r²SCAN predicts that Dy2 Ru1 Tb1 in Pnma, no. 62 (remark: 4f levels left out) has a computed Eg of 0.00 eV.
r2SCANh gives cubic LaAlO3 in Pm-3m an E_form of -3.65 eV per atom. Experimentally, La2Al2O6 (R-3c) has a formation enthalpy of -3588 kJ/mol (298 K).
HSE06, with r2SCAN's spin-orbit correction predicts that Ca5TaN5 in Pbcm has a computed absorber energy bandgap (Eg) in the photodiode of 2.51 eV.
r²SCAN predicts that Ni1 P4 Si3 in I-42m, no. 121 has a computed Eg of 0.45 eV.
r2SCAN+rVV10 gives the (12-35) Ba2 O16 Zr7 surface in R-3, no. 148 a surface energy σ of 1.28 J m-2.
r²SCAN gives Ga3 Nb1 in I4/mmm, no. 139 an E_form of -0.35 eV per atom.
Boltzmann equation in the hybrid HSE06 gives F1 N1 Zr1 in P21/c, no. 14 a HSE06 BTE fraction of phonon thermal conductivity arising from intermode tunneling at room temperature of 9.28 %, a ratio of maximum to minimum directional lattice thermal conductivity at room temperature from the Boltzmann transport equation with HSE06 of 2.22, a min. principal κL (300 K, BTE, HSE06) of 3.63 W/mK, a HSE06 mean relative line width of the phonon modes at room temperature from the Peierls-Boltzmann equation of 2.60 %, a direction-averaged lattice thermal conductivity κ_lat at room temperature from the HSE06 phonon BTE of 6.07 W/mK and an average lattice thermal conductivity at room temperature for a grain size of 20 nm (HSE06) of 4.19 W/mK.
r2SCAN+U predicts that B4 Fe3 Ga1 Mg4 O16 in Pm, no. 6 has a mass density of 3.92 g/cc and an energy relative to the most stable decomposition products of 8 meV/atom.
r2SCAN, on the structure from r2SCANh, of the electrons alone, at long wavelengths predicts that As1 Be1 P1 Sn1 in Cc, no. 9 has a n_r2SCAN of 3.246 and a birefringence calculated with r²SCAN of 0.124.
r²SCAN gives Cu7S4 in Pnma (remark: metallic, and in good metals electrons carry most of the heat) a mean sound velocity (Debye average) of 1.96 km s⁻¹, a highest acoustic velocity v_max over all propagation directions of 4.90 km s⁻¹, a slowest speed of sound in any crystal direction of 1.19 km s⁻¹, a polycrystalline acoustic impedance of 25.5 MRayl and an amorphous limit of the lattice thermal conductivity at room temperature from the Cahill model of 0.67 W/mK.
optB86b-vdW predicts that In1 Sb2 Te4 in R-3m, no. 166 has an E_form of -0.15 eV per atom.
r²SCAN predicts that Ce7 La4 O20 in P-1, no. 2 has a bulk modulus of 155 GPa.
r²SCAN gives ThMnSi2 in Cmcm a volume per atom of 18.4 Å³/atom.
r²SCAN predicts that Hf2 Li1 N3 in Cmcm, no. 63 has an E_form of -1.66 eV per atom.
r2SCAN+rVV10 gives Al2 Mg3 Se6 in R-3m, no. 166 a volume per atom of 22.6 Å³/atom.
r²SCAN predicts that Sc3AlB4 in P-6m2 (spin-orbit: if heavy) has a r2SCAN electron-phonon resistivity at room temperature in the lowest-resistivity direction, including any SOC correction of 19.47 μΩ·cm, a r2SCAN electrical resistivity anisotropy ratio (max/min, including any SOC correction) of 1.90, an electrical resistivity due to phonon scattering at 77 K in the Ziman approximation, using r2SCAN with any correction for spin-orbit interaction of 3.13 μΩ·cm, a r2SCAN phonon-limited temperature coefficient of resistivity α at room temperature with any correction for spin-orbit coupling of 0.410 % per K, a r2SCAN Drude scattering time τ of electrons at room temperature, including any SOC correction of 8.1 fs and a r2SCAN plasma energy including any spin-orbit correction of 5.11 eV.
r²SCAN gives the (11-20) Ag3 Al2 Na1 surface in P6/mmm, no. 191 a surface energy σ of 0.95 J m-2.
r²SCAN gives Er2 Mg2 Rh1 in I4/mmm, no. 139 a r2SCAN electron-phonon resistivity at room temperature in the lowest-resistivity direction, including any SOC correction of 14.80 μΩ·cm.
GW (G₀W₀@r2SCAN) gives Na4 O4 Si1 in P-1, no. 2 a computed Eg of 6.71 eV.
r²SCAN predicts that Ga1 Hf2 Sb3 in P-4m2, no. 115 has a volume per atom of 22.1 Å³/atom.
Boltzmann equation in r2SCAN, with Sn's mass set to 47.9 predicts that ilmenite-type MnSnO3 in R-3 (temperature: 300, mass of: Sn, mass: 47.9) has a mean relative phonon linewidth at room temperature (BTE, r2SCAN, one element's mass changed) of 2.00 %, a relative coherence contribution to the lattice thermal conductivity at room temperature (BTE, r2SCAN, one element's mass changed) of 4.75 %, a 4-phonon to total scattering rate ratio τ_4ph⁻¹/τ_tot⁻¹ for heat-carrying modes with one element's mass rescaled (phonon BTE, r2SCAN, 300 K) of 7.8 % and a phonon mean free path at 50% cumulative lattice thermal conductivity at room temperature (BTE, r2SCAN, one element's mass changed) of 46.3 nm.
r²SCAN predicts that the (20-1) B3 La1 O10 Sr4 surface in Cm, no. 8 has a surface energy σ of 0.66 J m-2.
HSE06, without spin-orbit coupling predicts that α-Ca3N2 has a computed absorber energy bandgap (Eg) in the photodiode of 2.05 eV.
r2SCAN+rVV10 gives Li1 S1 Sb1 in P4/nmm, no. 129 a magnetic moment of 0.00 μB/atom.
Meep, on r2SCAN+U with the gap of HSE06 predicts that pyrophanite (MnTiO3) has a wire-grid polarizer extinction ratio at 248 nm of 9.9 dB and a transmittance of the wire-grid polariser at a wavelength of 248 nm of 69 %.
r²SCAN gives Ca3 O7 Sn2 in Cmc21, no. 36 a lattice thermal conductivity along the a axis at room temperature from the Boltzmann transport equation with r2SCAN of 4.11 W/mK, a component of the lattice thermal conductivity tensor along b at room temperature (DFT-r2SCAN, BTE) of 4.87 W/mK, a κph ∥ c (300 K, BTE, r2SCAN) of 5.31 W/mK, a Λ at κ_cum/κL = 0.5 (r2SCAN phonon BTE, 300 K) of 42.5 nm, an isotropic average of the lattice thermal conductivity tensor at room temperature without isotopic disorder (phonon Boltzmann equation, r2SCAN meta-GGA) of 4.79 W/mK and a four-phonon contribution to the total scattering rate of heat-carrying phonons at room temperature (BTE, r2SCAN) of 9.0 %.
r2SCAN+rVV10 gives the (21-30) surface of HoInO3 in P63cm a surface energy σ of 1.33 J m-2.
r²SCAN predicts that the (133) surface of Rb2Au4Cd5 in Fmmm has an E_vac − EF of 3.29 eV.
HSE06 gives Ga2 Sn1 Te1 in I-42d, no. 122 a volume per atom of 30.1 Å³/atom.
r²SCAN predicts that Au2 Si2 Sm1 in I4/mmm, no. 139 (remark: 4f levels left out) has a computed Eg of 0.00 eV.
an independent-particle absorption spectrum (r2SCAN+U, shifted to HSE06's gap) predicts that inverse spinel NiFe2O4 in Imma, no. 74 (gap: HSE06, wavelength: 589, thickness: 500) has a computed offset of the absorption edge above Eg of 0.56 eV, a refractive index n (λ = 589 nm) of 2.39 and a birefringence at 589 nm of 0.095. Measurements on NiFe2O4 (trevorite, Fd-3m) find a refractive index of 2.3 (at 589 nm).
r²SCAN predicts that the (10-12) AlTi4N3 MAX phase surface has an E_vac − EF of 3.34 eV.